The recoil ejection of Hf from the surface of initially clean m-HfO2(-111) carrying 0.8 added HF per nm² (kick along the outward normal to the Hf atom, which has 6 Hf-O and 1 Hf-F bonds to the surface and lies 1.71 Å below the highest atom, 1.31 nm² cell at 0 K, one trajectory after a recoil of 25.3 eV, the departing fragment being the kicked atoms with any ligands that hung on them, less any that have broken away) was studied in r2SCAN molecular dynamics, where its highest inward force on the departing fragment equals 9.10 eV/Å and its height gained by the departing fragment at the maximum pull-back force equals 2.22 Å.